DFT results

Q: What does PBEsol give for rhombohedral GaScMgO₄ in R3m (+0.5% uniaxial strain along [0001])?
A: The volume is 11 Å³ per atom.

Q: What does PBE give for orthorhombic HgPb₂Se₃ in Immm?
A: The density is 8.385 g/cm³, the mean distance to the nearest neighbour is 2.962 Å, the lattice constant a is 4.286 Å, the lattice constant b is 6.177 Å, the lattice constant c is 12.74 Å and the mean distance from the Se site to its 6 nearest neighbours is 3.043 Å.

Task: estimate the PBEsol result for monoclinic GeCO₄ in P2.
Answer: energy of formation -1.3 eV per atom

Q: What does PBE give for a two-dimensional (2D) nanosheet of CdZnP₂S₆ (-2% biaxial strain in its plane)?
A: The hole mass (harmonic mean over directions) is 0.653 m_e, the energy relative to the unstrained cell is 7.736 meV/atom and the mean in-plane stress, positive in tension is -1.857 N/m.

Q: What does PBEsol give for orthorhombic Ni₂PtMn in Pmm2 (+1% biaxial strain in the (001) plane)?
A: The calculated band gap is 0.0 eV.

Q: What does vdW-DF-cx give for orthorhombic Hf₂CaBaO₆ in Amm2?
A: The lowest optical phonon at the zone centre (negative if imaginary) is -86.68 cm⁻¹.

Q: What does PBE+D3(BJ) give for a two-dimensional (2D) nanosheet of CuSr₂O₂I₂ (+0.5% biaxial strain in its plane) (remark: doubtful)?
A: The density of states within about 0.2 eV of the Fermi level is 0.143 states/eV per atom.

Task: estimate the PBEsol result for Pt3PdGeSi3 in Pm.
Answer: lattice constant a 5.601 Å, lattice constant b 3.609 Å, lattice constant c 5.987 Å, density 11.64 g/cm³, mean distance to the nearest neighbour 2.437 Å and β of the conventional cell 90.16 °

Q: What does PBEsol give for ZrTiMn in Imma?
A: The calculated band gap is 0.0 eV.

Q: What does GFN1-xTB (tight binding) give for β-CuCl (-1% biaxial strain in the (0001) plane)?
A: The energy relative to the unstrained cell is 0.943 meV/atom and the mean in-plane stress, positive in tension is -0.723 GPa.

Task: estimate the r2SCAN result for tetragonal ordered CdSe₀.₂Te₀.₈ in I4/mmm (at 1 GPa).
Answer: lattice constant a 4.220 Å, lattice constant c 30.05 Å, density 7.146 g/cm³, mean distance to the nearest neighbour 2.917 Å, shortest distance from Se to its first shell of neighbours 2.808 Å and longest distance from Se to its first shell of neighbours 2.984 Å

Task: estimate the PBEsol result for high-temperature LaBO₃.
Answer: hole mass (harmonic mean over directions) 1.401 m_e

Q: What does LDA+U give for rhombohedral FeBi₂LaO₆ in R3?
A: The largest spin moment on one atom is 4.137 μB.

Q: What does PBE give for Cd2HfSnO6 in P4/mmm?
A: The density is 7.569 g/cm³, the mean distance to the nearest neighbour is 2.194 Å, the lattice constant a is 4.091 Å, the lattice constant c is 8.103 Å and the mean distance from the Cd site to its 12 nearest neighbours is 2.883 Å.

Q: What does PBE give for tetragonal ordered Hf₀.₂₅Zr₀.₇₅S₂ in I4̄2m?
A: The energy of formation is -1.3 eV per atom.

In the lab, unstrained GeO2 (hexagonal, quartz type, P3121) shows a band gap of 6.6 eV.
Q: What does PBEsol give for alpha-quartz GeO2 in P3221 (+1% biaxial strain in the (0001) plane)?
A: The calculated band gap is 3.3 eV.